Relaxed structures from a DFT study of the reaction Ti(NMe2)4 → Ti(NMe2)3* + NMe2* (dissociative adsorption) on bare Al(111)

They can include metastable forms and reference structures, such as a clean host or a free molecule. Learned potentials proposed many of the starting structures, and made any amorphous part.

A slab (Al64C8H24N4Ti), relaxed in r2SCAN+rVV10 with the first 32 atoms held:
101
Lattice="11.281 0 0 -5.6405 9.7696 0 0 0 27.5" pbc="T T F"
Al 0 1.628 6
Al 2.82 1.628 6
Al 5.641 1.628 6
Al 8.461 1.628 6
Al -1.41 4.071 6
Al 1.41 4.071 6
Al 4.23 4.071 6
Al 7.051 4.071 6
Al -2.82 6.513 6
Al 0 6.513 6
Al 2.82 6.513 6
Al 5.641 6.513 6
Al -4.23 8.956 6
Al -1.41 8.956 6
Al 1.41 8.956 6
Al 4.23 8.956 6
Al 1.41 0.814 8.303
Al 4.23 0.814 8.303
Al 7.051 0.814 8.303
Al 9.871 0.814 8.303
Al 0 3.257 8.303
Al 2.82 3.257 8.303
Al 5.64 3.257 8.303
Al 8.461 3.257 8.303
Al -1.41 5.699 8.303
Al 1.41 5.699 8.303
Al 4.23 5.699 8.303
Al 7.051 5.699 8.303
Al -2.82 8.141 8.303
Al 0 8.141 8.303
Al 2.82 8.141 8.303
Al 5.641 8.141 8.303
Al 2.822 0.042 10.591
Al 8.458 0.003 10.58
Al -1.413 2.446 10.565
Al 1.444 2.44 10.612
Al 4.194 2.443 10.613
Al 7.05 2.447 10.566
Al -2.82 4.891 10.571
Al -0.002 4.874 10.574
Al 5.642 4.875 10.572
Al -4.219 7.331 10.566
Al -1.42 7.332 10.569
Al 1.434 7.311 10.584
Al 4.207 7.309 10.58
Al -0.003 9.763 10.569
Al 5.642 9.764 10.563
Al 2.82 4.919 10.665
Al -0.017 1.618 12.833
Al 5.645 1.619 12.835
Al -0.009 6.513 12.828
Al 5.658 6.512 12.821
Al -4.226 8.97 12.844
Al 8.455 1.624 12.893
Al -1.434 4.062 12.851
Al 1.386 4.06 12.918
Al 4.253 4.07 12.922
Al 7.072 4.069 12.853
Al -2.817 6.514 12.888
Al 1.422 8.93 12.861
Al 4.217 8.93 12.851
Al -1.415 8.968 12.855
Al 2.819 1.673 13.394
Al 2.821 6.435 13.392
N 2.784 1.788 15.365
H 5.824 3.307 15.447
H -0.176 4.823 15.415
N 2.871 6.307 15.357
H 4.863 1.398 15.582
H 0.668 1.691 15.574
H 4.988 6.393 15.55
H 0.796 6.715 15.582
H 1.494 0.124 15.671
Ti 2.824 4.042 15.677
H 4.17 7.965 15.661
H 3.822 0.005 15.875
C 1.565 1.188 15.938
C 4.096 6.899 15.924
H 1.853 8.097 15.881
C 3.91 1.092 16.011
C 1.753 7.009 16.011
C -0.112 4.41 16.421
H -0.766 3.525 16.455
C 5.747 3.707 16.458
H 6.391 4.598 16.508
N 4.379 4.041 16.794
N 1.249 4.06 16.766
H 1.582 1.252 17.03
H 4.088 6.83 17.016
H 3.93 1.304 17.087
H -0.521 5.151 17.125
H 1.733 6.791 17.086
H 6.157 2.962 17.156
C 1.287 3.546 18.123
C 4.323 4.55 18.152
H 0.503 2.791 18.27
H 5.102 5.308 18.309
H 2.244 3.077 18.355
H 3.362 5.015 18.374
H 4.498 3.75 18.887
H 1.108 4.346 18.858

A slab (Al64C8H24N4Ti), relaxed in r2SCAN+rVV10 with the first 32 atoms held:
101
Lattice="11.281 0 0 -5.6405 9.7696 0 0 0 27.5" pbc="T T F"
Al 0 1.628 6
Al 2.82 1.628 6
Al 5.641 1.628 6
Al 8.461 1.628 6
Al -1.41 4.071 6
Al 1.41 4.071 6
Al 4.23 4.071 6
Al 7.051 4.071 6
Al -2.82 6.513 6
Al 0 6.513 6
Al 2.82 6.513 6
Al 5.641 6.513 6
Al -4.23 8.956 6
Al -1.41 8.956 6
Al 1.41 8.956 6
Al 4.23 8.956 6
Al 1.41 0.814 8.303
Al 4.23 0.814 8.303
Al 7.051 0.814 8.303
Al 9.871 0.814 8.303
Al 0 3.257 8.303
Al 2.82 3.257 8.303
Al 5.64 3.257 8.303
Al 8.461 3.257 8.303
Al -1.41 5.699 8.303
Al 1.41 5.699 8.303
Al 4.23 5.699 8.303
Al 7.051 5.699 8.303
Al -2.82 8.141 8.303
Al 0 8.141 8.303
Al 2.82 8.141 8.303
Al 5.641 8.141 8.303
Al -0.001 0.002 10.569
Al 2.82 0.04 10.575
Al 5.641 0.002 10.568
Al 8.461 0.001 10.594
Al -1.409 2.442 10.57
Al 7.05 2.442 10.57
Al 1.442 2.461 10.641
Al 4.198 2.461 10.64
Al -2.82 4.891 10.561
Al 0.034 4.863 10.578
Al 2.82 4.85 10.645
Al 5.607 4.863 10.578
Al -4.223 7.322 10.554
Al -1.417 7.322 10.553
Al 1.414 7.327 10.569
Al 4.227 7.328 10.569
Al 0.034 1.648 12.845
Al 5.607 1.648 12.844
Al -1.426 4.074 12.826
Al 7.067 4.074 12.826
Al -0.009 6.523 12.806
Al 5.649 6.523 12.807
Al -4.232 8.942 12.813
Al -1.408 8.942 12.813
Al 8.461 1.625 12.902
Al -2.82 6.515 12.888
Al 2.82 6.47 12.862
Al 1.413 8.955 12.901
Al 4.229 8.955 12.901
Al 2.821 1.565 13.483
Al 1.342 4.101 13.473
Al 4.299 4.102 13.473
H 0.736 0.834 15.496
H 4.913 0.855 15.5
N 2.822 1.205 15.519
N 1.029 4.269 15.504
N 4.61 4.27 15.504
H -0.204 2.544 15.639
H 5.864 2.559 15.629
H 0.017 6.124 15.586
H 5.602 6.136 15.589
H 3.847 6.248 15.684
H 1.772 6.256 15.676
Ti 2.82 3.271 15.839
H -3.912 9.188 15.799
H -1.707 9.197 15.792
H -1.049 4.068 15.855
H 6.688 4.092 15.865
C 1.632 0.49 16.011
C 4.018 0.5 16.01
C 0.922 5.651 15.994
C 4.704 5.651 15.998
C -0.114 3.537 16.075
C 5.759 3.547 16.074
H 1.485 0.615 17.088
H 4.161 0.62 17.089
H 0.841 5.672 17.085
H 4.787 5.67 17.089
H -0.007 3.447 17.164
H 5.647 3.445 17.162
N 2.819 3.241 17.797
H 2.811 5.36 17.798
H 2.825 1.206 18.358
C 2.811 4.518 18.488
C 2.82 2.198 18.798
H 1.923 4.619 19.132
H 3.693 4.625 19.139
H 1.935 2.27 19.449
H 3.702 2.277 19.453

A slab (Al64C8H24N4Ti, net moment 0.9 μB), relaxed in r2SCAN+rVV10 with the first 32 atoms held:
101
Lattice="11.281 0 0 -5.6405 9.7696 0 0 0 27.5" pbc="T T F"
Al 0 1.628 6
Al 2.82 1.628 6
Al 5.641 1.628 6
Al 8.461 1.628 6
Al -1.41 4.071 6
Al 1.41 4.071 6
Al 4.23 4.071 6
Al 7.051 4.071 6
Al -2.82 6.513 6
Al 0 6.513 6
Al 2.82 6.513 6
Al 5.641 6.513 6
Al -4.23 8.956 6
Al -1.41 8.956 6
Al 1.41 8.956 6
Al 4.23 8.956 6
Al 1.41 0.814 8.303
Al 4.23 0.814 8.303
Al 7.051 0.814 8.303
Al 9.871 0.814 8.303
Al 0 3.257 8.303
Al 2.82 3.257 8.303
Al 5.64 3.257 8.303
Al 8.461 3.257 8.303
Al -1.41 5.699 8.303
Al 1.41 5.699 8.303
Al 4.23 5.699 8.303
Al 7.051 5.699 8.303
Al -2.82 8.141 8.303
Al 0 8.141 8.303
Al 2.82 8.141 8.303
Al 5.641 8.141 8.303
Al 0 0.001 10.57
Al 2.82 0.041 10.581
Al 5.64 0.001 10.57
Al 8.461 0.001 10.593
Al -1.41 2.442 10.569
Al 7.051 2.442 10.569
Al 1.442 2.462 10.635
Al 4.199 2.462 10.634
Al -2.82 4.893 10.558
Al 0.033 4.864 10.579
Al 2.82 4.851 10.646
Al 5.607 4.865 10.579
Al -4.222 7.324 10.552
Al -1.419 7.324 10.552
Al 1.412 7.328 10.569
Al 4.228 7.328 10.569
Al 0.033 1.65 12.842
Al 5.608 1.65 12.841
Al -1.429 4.075 12.819
Al 7.069 4.075 12.819
Al -0.011 6.527 12.805
Al 5.65 6.527 12.805
Al -4.234 8.941 12.815
Al -1.406 8.941 12.815
Al 8.46 1.625 12.898
Al -2.82 6.516 12.876
Al 2.82 6.479 12.858
Al 1.412 8.957 12.898
Al 4.23 8.958 12.898
Al 2.82 1.562 13.493
Al 1.332 4.113 13.505
Al 4.308 4.115 13.506
H 0.728 0.894 15.537
H 4.915 0.9 15.537
N 2.821 1.24 15.501
N 0.999 4.265 15.509
N 4.641 4.266 15.511
H -0.27 2.564 15.628
H 5.917 2.571 15.628
H 0.019 6.141 15.607
H 5.613 6.147 15.61
H 1.776 6.237 15.697
H 3.855 6.235 15.699
H -3.929 9.235 15.817
H -1.704 9.239 15.818
H -1.085 4.101 15.86
H 6.725 4.112 15.865
C 1.636 0.541 16.024
C 4.009 0.546 16.025
Ti 2.821 3.32 15.964
C 0.914 5.645 16.008
C 4.72 5.646 16.01
C -0.159 3.551 16.072
C 5.801 3.557 16.074
H 1.525 0.669 17.108
H 4.119 0.674 17.108
H 0.838 5.655 17.1
H 4.795 5.657 17.102
H -0.056 3.451 17.161
H 5.697 3.453 17.163
N 2.819 3.475 17.911
H 2.816 5.592 17.956
H 2.822 1.425 18.411
C 2.816 4.737 18.629
C 2.818 2.403 18.885
H 1.93 4.825 19.278
H 3.698 4.827 19.282
H 1.932 2.454 19.538
H 3.7 2.458 19.543

A slab (Al64C8H24N4Ti), relaxed in r2SCAN+rVV10 with the first 32 atoms held:
101
Lattice="11.281 0 0 -5.6405 9.7696 0 0 0 27.5" pbc="T T F"
Al 0 1.628 6
Al 2.82 1.628 6
Al 5.641 1.628 6
Al 8.461 1.628 6
Al -1.41 4.071 6
Al 1.41 4.071 6
Al 4.23 4.071 6
Al 7.051 4.071 6
Al -2.82 6.513 6
Al 0 6.513 6
Al 2.82 6.513 6
Al 5.641 6.513 6
Al -4.23 8.956 6
Al -1.41 8.956 6
Al 1.41 8.956 6
Al 4.23 8.956 6
Al 1.41 0.814 8.303
Al 4.23 0.814 8.303
Al 7.051 0.814 8.303
Al 9.871 0.814 8.303
Al 0 3.257 8.303
Al 2.82 3.257 8.303
Al 5.64 3.257 8.303
Al 8.461 3.257 8.303
Al -1.41 5.699 8.303
Al 1.41 5.699 8.303
Al 4.23 5.699 8.303
Al 7.051 5.699 8.303
Al -2.82 8.141 8.303
Al 0 8.141 8.303
Al 2.82 8.141 8.303
Al 5.641 8.141 8.303
Al 0 0.004 10.578
Al 2.819 0.035 10.574
Al 5.647 0.004 10.566
Al 8.467 0.005 10.595
Al -1.408 2.443 10.582
Al 4.201 2.438 10.637
Al 7.051 2.449 10.583
Al 1.444 2.462 10.643
Al 0.029 4.865 10.581
Al 2.803 4.857 10.63
Al 5.622 4.868 10.58
Al 8.452 4.886 10.572
Al -1.419 7.319 10.555
Al 1.413 7.332 10.566
Al 4.234 7.324 10.568
Al 7.052 7.317 10.561
Al -1.422 4.078 12.827
Al -0.014 6.529 12.821
Al 2.821 6.514 12.835
Al 5.637 6.506 12.838
Al -4.23 8.942 12.814
Al -1.404 8.933 12.806
Al 5.646 1.628 12.854
Al 8.471 1.633 12.916
Al 0.052 1.661 12.877
Al 7.041 4.07 12.882
Al -2.836 6.505 12.887
Al 1.422 8.961 12.897
Al 4.24 8.958 12.908
Al 4.177 4.033 13.005
Al 2.849 1.56 13.447
Al 1.376 4.131 13.455
H 5.068 0.992 15.538
N 2.961 1.27 15.493
N 1.206 4.357 15.489
H 2.159 6.256 15.544
H -0.904 4.387 15.616
H -3.833 9.267 15.55
H 5.796 5.829 15.666
H -1.515 9.281 15.676
H 0.867 0.97 15.756
H -0.198 2.779 15.752
H 4.083 6.221 15.754
H 0.427 6.299 15.823
H 6.486 3.402 15.883
C 1.818 0.497 16.007
C 4.162 0.568 15.972
Ti 2.922 3.3 16.018
C -0.055 3.825 16.029
C 1.34 5.723 16.025
N 4.569 4.221 16.23
C 4.869 5.636 16.227
C 5.728 3.467 16.678
H 5.458 2.455 16.978
H 1.896 0.37 17.089
H 4.219 0.614 17.068
H -0.079 3.926 17.117
H 1.503 5.696 17.111
H 5.019 6.005 17.253
H 6.186 3.956 17.548
H 0.73 1.989 17.844
N 2.523 3.12 17.923
C 1.417 2.428 18.562
H 4.143 4.31 18.572
C 3.321 3.728 18.977
H 1.782 1.623 19.218
H 0.841 3.117 19.198
H 2.703 4.394 19.598
H 3.734 2.964 19.652

A slab (Al64C8H24N4Ti), relaxed in r2SCAN+rVV10 with the first 32 atoms held:
101
Lattice="11.281 0 0 -5.6405 9.7696 0 0 0 27.5" pbc="T T F"
Al 0 1.628 6
Al 2.82 1.628 6
Al 5.64 1.628 6
Al 8.461 1.628 6
Al -1.41 4.071 6
Al 1.41 4.071 6
Al 4.23 4.071 6
Al 7.051 4.071 6
Al -2.82 6.513 6
Al 0 6.513 6
Al 2.82 6.513 6
Al 5.64 6.513 6
Al -4.23 8.956 6
Al -1.41 8.956 6
Al 1.41 8.956 6
Al 4.23 8.956 6
Al 1.41 0.814 8.303
Al 4.23 0.814 8.303
Al 7.051 0.814 8.303
Al 9.871 0.814 8.303
Al 0 3.257 8.303
Al 2.82 3.257 8.303
Al 5.64 3.257 8.303
Al 8.461 3.257 8.303
Al -1.41 5.699 8.303
Al 1.41 5.699 8.303
Al 4.23 5.699 8.303
Al 7.051 5.699 8.303
Al -2.82 8.141 8.303
Al 0 8.141 8.303
Al 2.82 8.141 8.303
Al 5.64 8.141 8.303
Al 2.822 0.001 10.584
Al 1.411 2.44 10.574
Al 4.228 2.441 10.585
Al 7.051 2.44 10.579
Al 9.868 2.445 10.584
Al -2.818 4.886 10.587
Al -0.003 4.889 10.583
Al 2.822 4.888 10.578
Al 5.639 4.886 10.581
Al -4.229 7.326 10.586
Al -1.409 7.327 10.59
Al 1.409 7.328 10.592
Al 4.23 7.329 10.589
Al 0.002 9.766 10.587
Al 2.819 9.768 10.59
Al 5.638 9.768 10.578
Al -0.002 1.631 12.879
Al 2.82 1.633 12.916
Al 5.637 1.625 12.89
Al 8.462 1.627 12.902
Al -1.411 4.071 12.909
Al 1.407 4.069 12.868
Al 4.23 4.067 12.895
Al 7.053 4.069 12.885
Al -2.819 6.513 12.91
Al 0.001 6.513 12.912
Al 2.822 6.513 12.903
Al 5.642 6.515 12.902
Al -4.23 8.956 12.887
Al -1.409 8.954 12.904
Al 1.41 8.955 12.916
Al 4.23 8.956 12.908
H 0.601 0.965 15.562
H 6.433 2.481 15.618
H 2.327 4.38 15.689
H 5.889 4.885 15.705
H -2.932 9.413 15.713
H 0.754 4.936 16.278
H 2.179 5.993 16.394
C 0.842 1.409 16.545
C 1.835 4.951 16.492
H 0.432 2.421 16.564
C 6.011 2.396 16.635
C 2.818 0.085 16.719
H 5.631 1.377 16.744
C 5.471 4.72 16.713
N 2.264 1.417 16.784
N 4.975 3.373 16.864
H 4.675 5.45 16.871
H 3.884 0.085 16.96
H 0.304 0.805 17.295
H 6.849 2.52 17.339
H 6.281 4.935 17.429
H -3.324 9.174 17.425
Ti 3.265 2.865 17.591
N 2.151 4.384 17.782
H 0.457 5.093 18.814
C 1.554 5.085 18.889
H 1.883 6.133 18.926
N 3.653 2.268 19.361
H 1.888 1.142 19.499
H 5.489 3.257 19.55
H 1.832 4.604 19.827
C 2.764 1.396 20.098
C 4.829 2.61 20.129
H 3.264 0.46 20.387
H 5.395 1.712 20.42
H 2.413 1.874 21.026
H 4.562 3.136 21.057

A slab (Al64C8H24N4Ti), relaxed in r2SCAN+rVV10 with the first 32 atoms held:
101
Lattice="11.281 0 0 -5.6405 9.7696 0 0 0 27.5" pbc="T T F"
Al 0 1.628 6
Al 2.82 1.628 6
Al 5.641 1.628 6
Al 8.461 1.628 6
Al -1.41 4.071 6
Al 1.41 4.071 6
Al 4.23 4.071 6
Al 7.051 4.071 6
Al -2.82 6.513 6
Al 0 6.513 6
Al 2.82 6.513 6
Al 5.641 6.513 6
Al -4.23 8.956 6
Al -1.41 8.956 6
Al 1.41 8.956 6
Al 4.23 8.956 6
Al 1.41 0.814 8.303
Al 4.23 0.814 8.303
Al 7.051 0.814 8.303
Al 9.871 0.814 8.303
Al 0 3.257 8.303
Al 2.82 3.257 8.303
Al 5.64 3.257 8.303
Al 8.461 3.257 8.303
Al -1.41 5.699 8.303
Al 1.41 5.699 8.303
Al 4.23 5.699 8.303
Al 7.051 5.699 8.303
Al -2.82 8.141 8.303
Al 0 8.141 8.303
Al 2.82 8.141 8.303
Al 5.641 8.141 8.303
Al 1.427 7.322 10.537
Al 8.474 0.016 10.551
Al 4.231 2.427 10.615
Al 7.037 2.438 10.591
Al 9.851 2.443 10.55
Al 1.423 2.472 10.599
Al 0.029 4.857 10.566
Al 2.803 4.861 10.585
Al 5.644 4.88 10.578
Al 8.447 4.892 10.558
Al 4.245 7.329 10.577
Al -4.229 7.357 10.587
Al -1.403 7.351 10.586
Al -5.604 9.763 10.582
Al -0.034 9.76 10.598
Al -2.821 9.738 10.66
Al -0.034 1.665 12.776
Al -1.446 4.072 12.807
Al 0.064 6.439 12.785
Al -2.837 6.518 12.816
Al 1.495 8.939 12.772
Al 5.606 1.603 12.925
Al 8.435 1.635 12.878
Al 2.813 1.654 12.907
Al 4.2 4.078 12.882
Al 7.02 4.063 12.898
Al 2.836 6.488 12.857
Al 5.647 6.521 12.864
Al 4.258 8.963 12.861
Al -1.226 8.81 13.244
Al -4.221 8.984 13.311
Al 1.347 4.048 13.533
Ti 3.187 0.454 15.268
N -1.008 8.72 15.281
N 1.15 4.103 15.372
N -4.226 9.182 15.389
H 6.236 0.333 15.452
H -0.299 0.683 15.53
H -0.802 3.327 15.477
H -2.239 7.005 15.467
H 7.028 7.085 15.643
H 1.223 1.534 15.669
H 5.156 3.06 15.742
H 3.073 4.882 15.707
H 1.046 8.402 15.688
H -0.537 6.745 15.84
C 0.715 0.585 15.939
C -1.366 7.46 15.933
C 0.265 9.153 15.873
C -0.052 3.809 16.112
H 5.528 7.9 16.077
C 6.621 7.983 16.107
C 2.133 4.71 16.237
H -0.516 4.711 16.543
N 3.903 1.62 16.587
H 1.791 5.682 16.637
C 4.908 2.644 16.72
H 0.651 0.527 17.031
H 0.152 3.135 16.962
H -1.568 7.606 17.005
H 0.161 9.274 16.959
H 2.351 4.065 17.103
H 5.829 2.238 17.167
H -4.344 8.013 17.159
H 4.564 3.464 17.366
H 2.833 0.202 17.726
C 3.466 1.095 17.863
H 2.869 1.821 18.434
H 4.315 0.784 18.489

A slab (Al64C8H24N4Ti), relaxed in r2SCAN+rVV10 with the first 32 atoms held:
101
Lattice="11.281 0 0 -5.6405 9.7696 0 0 0 27.5" pbc="T T F"
Al 0 1.628 6
Al 2.82 1.628 6
Al 5.641 1.628 6
Al 8.461 1.628 6
Al -1.41 4.071 6
Al 1.41 4.071 6
Al 4.23 4.071 6
Al 7.051 4.071 6
Al -2.82 6.513 6
Al 0 6.513 6
Al 2.82 6.513 6
Al 5.641 6.513 6
Al -4.23 8.956 6
Al -1.41 8.956 6
Al 1.41 8.956 6
Al 4.23 8.956 6
Al 1.41 0.814 8.303
Al 4.23 0.814 8.303
Al 7.051 0.814 8.303
Al 9.871 0.814 8.303
Al 0 3.257 8.303
Al 2.82 3.257 8.303
Al 5.64 3.257 8.303
Al 8.461 3.257 8.303
Al -1.41 5.699 8.303
Al 1.41 5.699 8.303
Al 4.23 5.699 8.303
Al 7.051 5.699 8.303
Al -2.82 8.141 8.303
Al 0 8.141 8.303
Al 2.82 8.141 8.303
Al 5.641 8.141 8.303
Al 4.222 7.328 10.547
Al 5.639 0.002 10.596
Al 8.456 0.012 10.579
Al 4.241 2.421 10.564
Al 7.058 2.449 10.589
Al 9.861 2.444 10.576
Al 1.408 2.47 10.587
Al -2.823 4.895 10.589
Al 0.022 4.865 10.586
Al 2.789 4.861 10.576
Al 5.649 4.871 10.556
Al -1.417 7.338 10.613
Al 1.403 7.341 10.559
Al -4.22 7.355 10.598
Al -2.837 9.737 10.621
Al -5.619 9.755 10.588
Al 2.796 1.597 12.833
Al -0.012 1.655 12.826
Al 4.212 4.041 12.829
Al 0.026 6.498 12.828
Al 2.796 6.488 12.828
Al 5.611 6.49 12.784
Al 4.197 8.95 12.841
Al 5.662 1.644 12.884
Al 8.458 1.644 12.907
Al -1.393 4.08 12.874
Al 7.051 4.08 12.895
Al -2.818 6.538 12.927
Al 1.431 8.968 12.893
Al -1.368 8.977 12.968
Al -4.333 8.931 13.279
Al 1.409 4.048 13.56
N -4.391 8.857 15.319
N 1.516 4.08 15.407
H 3.328 5.151 15.446
H 3.447 1.718 15.53
H 6.451 6.787 15.459
Ti -2.376 8.455 15.472
H 1.321 1.18 15.552
H -0.024 6.032 15.605
H 11.005 0.468 15.82
H -0.258 3.027 15.807
H 5.075 7.853 15.762
C 6.155 7.732 15.919
H -0.065 7.773 15.901
C 0.802 0.321 15.973
H -2.201 4.728 15.985
C 2.554 4.785 16.126
N -1.909 6.795 16.223
C 0.557 3.53 16.335
C -0.457 6.807 16.254
C 3.916 1.444 16.477
H 4.939 1.848 16.463
N 3.92 0.011 16.687
C -2.479 5.548 16.661
H 7.715 5.605 16.692
H 2.158 5.657 16.675
H 3.044 4.138 16.869
H 1.004 0.284 17.05
H 1.024 2.804 17.019
H 0.112 4.305 16.976
H 6.343 7.68 16.999
H 3.368 1.95 17.285
H -0.083 6.657 17.277
H -2.119 5.289 17.667
C -1.097 9.477 17.962
H -0.037 9.767 17.969
H -1.171 8.416 18.195
H 4.05 0.266 18.77

A slab (Al64C8H24N4Ti), relaxed in r2SCAN+rVV10 with the first 32 atoms held:
101
Lattice="11.281 0 0 -5.6405 9.7696 0 0 0 27.5" pbc="T T F"
Al 0 1.628 6
Al 2.82 1.628 6
Al 5.641 1.628 6
Al 8.461 1.628 6
Al -1.41 4.071 6
Al 1.41 4.071 6
Al 4.23 4.071 6
Al 7.051 4.071 6
Al -2.82 6.513 6
Al 0 6.513 6
Al 2.82 6.513 6
Al 5.641 6.513 6
Al -4.23 8.956 6
Al -1.41 8.956 6
Al 1.41 8.956 6
Al 4.23 8.956 6
Al 1.41 0.814 8.303
Al 4.23 0.814 8.303
Al 7.051 0.814 8.303
Al 9.871 0.814 8.303
Al 0 3.257 8.303
Al 2.82 3.257 8.303
Al 5.64 3.257 8.303
Al 8.461 3.257 8.303
Al -1.41 5.699 8.303
Al 1.41 5.699 8.303
Al 4.23 5.699 8.303
Al 7.051 5.699 8.303
Al -2.82 8.141 8.303
Al 0 8.141 8.303
Al 2.82 8.141 8.303
Al 5.641 8.141 8.303
Al 8.466 4.87 10.549
Al 1.412 7.339 10.539
Al 0.017 0.018 10.592
Al 5.601 0.017 10.622
Al 8.47 0.017 10.58
Al -1.41 2.444 10.578
Al 4.252 2.417 10.615
Al 7.028 2.425 10.591
Al 1.421 2.475 10.616
Al 0.028 4.854 10.576
Al 2.788 4.869 10.557
Al 5.646 4.892 10.562
Al -1.409 7.346 10.578
Al 4.246 7.349 10.571
Al 7.044 7.334 10.562
Al -2.803 9.754 10.619
Al 4.205 4.108 12.781
Al -2.862 6.437 12.775
Al 0.049 6.449 12.785
Al 2.828 6.538 12.803
Al 1.4 8.98 12.821
Al 2.798 1.638 12.897
Al 8.433 1.633 12.873
Al -0.014 1.663 12.879
Al -1.41 4.054 12.858
Al 7.019 4.054 12.867
Al 5.637 6.537 12.882
Al -4.189 8.968 12.914
Al 4.246 8.98 12.903
Al 5.596 1.644 13.336
Al -1.392 8.722 13.255
Al 1.417 4.103 13.529
Ti 3.598 0.72 15.274
N -1.422 8.491 15.286
N 5.384 1.739 15.411
N 1.43 4.301 15.37
H 5.1 3.855 15.535
H 3.077 5.607 15.47
H -3.41 7.761 15.453
H 0.675 8.73 15.469
H 0.328 0.304 15.714
H 7.228 0.749 15.705
H 3.618 2.94 15.655
H -0.208 3.029 15.709
H -2.141 6.544 15.707
C 4.69 2.922 15.944
H 0.07 7.125 15.867
C -2.421 7.593 15.881
C -0.148 8.198 15.944
C 6.638 1.551 16.146
H 7.243 2.465 16.101
C 2.292 5.19 16.109
C 0.426 3.743 16.243
N 2.202 0.658 16.561
H 1.744 6.037 16.554
C 0.814 0.295 16.691
H -0.231 4.522 16.669
H 4.754 2.956 17.038
H 2.783 4.671 16.951
H -2.484 7.751 16.966
H -0.174 8.464 17.012
H 0.887 3.212 17.092
H -4.933 9.056 17.12
H 6.446 1.315 17.201
H 0.276 0.99 17.351
H 3.967 0.863 17.699
C 2.876 0.765 17.838
H 2.551 1.645 18.413
H -2.921 9.641 18.459

A slab (Al64C8H24N4Ti), relaxed in r2SCAN+rVV10 with the first 32 atoms held:
101
Lattice="11.281 0 0 -5.6405 9.7696 0 0 0 27.5" pbc="T T F"
Al 0 1.628 6
Al 2.82 1.628 6
Al 5.64 1.628 6
Al 8.461 1.628 6
Al -1.41 4.071 6
Al 1.41 4.071 6
Al 4.23 4.071 6
Al 7.051 4.071 6
Al -2.82 6.513 6
Al 0 6.513 6
Al 2.82 6.513 6
Al 5.64 6.513 6
Al -4.23 8.956 6
Al -1.41 8.956 6
Al 1.41 8.956 6
Al 4.23 8.956 6
Al 1.41 0.814 8.303
Al 4.23 0.814 8.303
Al 7.051 0.814 8.303
Al 9.871 0.814 8.303
Al 0 3.257 8.303
Al 2.82 3.257 8.303
Al 5.64 3.257 8.303
Al 8.461 3.257 8.303
Al -1.41 5.699 8.303
Al 1.41 5.699 8.303
Al 4.23 5.699 8.303
Al 7.051 5.699 8.303
Al -2.82 8.141 8.303
Al 0 8.141 8.303
Al 2.82 8.141 8.303
Al 5.64 8.141 8.303
Al 9.86 2.45 10.533
Al 5.649 4.901 10.539
Al 5.64 9.764 10.548
Al 2.815 0.032 10.636
Al 4.205 2.405 10.59
Al 7.026 2.44 10.571
Al -2.82 4.891 10.566
Al 0.011 4.875 10.588
Al 2.786 4.879 10.56
Al -4.234 7.337 10.573
Al -1.419 7.331 10.577
Al 4.22 7.326 10.576
Al 1.391 7.353 10.612
Al 0.006 9.75 10.648
Al 2.777 9.751 10.58
Al 1.462 2.464 10.688
Al -0.076 1.584 12.742
Al 4.265 4.099 12.723
Al 8.422 1.632 12.803
Al 7.052 4.091 12.84
Al -2.85 6.504 12.849
Al 5.579 1.644 12.935
Al -1.422 4.061 12.864
Al -0.009 6.468 12.866
Al 2.791 6.5 12.859
Al 5.64 6.535 12.885
Al -1.472 8.924 12.917
Al 4.184 8.939 12.851
Al -4.258 8.996 12.904
Al 1.392 4.029 13.137
Al 1.359 8.974 13.369
Al 2.787 1.687 13.468
N 1.933 3.032 14.841
H 0.171 1.878 15.186
H 3.721 4.139 15.173
Ti 5.064 0.184 15.383
H 6.267 3.103 15.427
N 1.344 9.04 15.366
H 8.024 1.111 15.538
H 0.712 7.029 15.574
C 0.818 2.594 15.701
C 2.849 3.776 15.722
H -2.97 7.013 15.827
H -1.237 6.694 15.941
H 3.363 9.441 15.872
C 8.008 0.119 15.994
H 0.198 3.448 16.003
H 2.391 7.327 16.028
H -3.822 9.238 16.014
C 1.376 7.745 16.059
H 2.343 4.646 16.161
N -1.78 8.708 16.194
C -2.043 7.3 16.35
H 2.9 0.798 16.446
C 6.094 2.876 16.48
H 3.212 3.133 16.531
N 5.397 1.618 16.638
H 1.196 2.11 16.608
C -2.928 9.497 16.601
H 5.519 3.708 16.915
H 7.068 2.858 16.992
H 7.806 0.236 17.065
H 1.075 7.854 17.11
H -2.172 7.044 17.412
H -3.156 9.357 17.669
C 5.113 1.398 18.046
H 4.663 0.419 18.215
H 4.435 2.169 18.447
H 6.037 1.449 18.64
